First-principles data

crystal & case & functional & remark & reaction energy of the ligand's uptake [eV] \\
\hline
amorphous Al₂O₃ with an unpassivated surface & reaction Al* + CH3OH(g) → Al(OCH3)* + H* (on O) at a top Al atom (originally bonded to 3 O), 1.11 nm² cell & ωB97M-V//r²SCAN+rVV10 & not checked against measurements; one patch of a glass that a learned potential made & -2.52 \\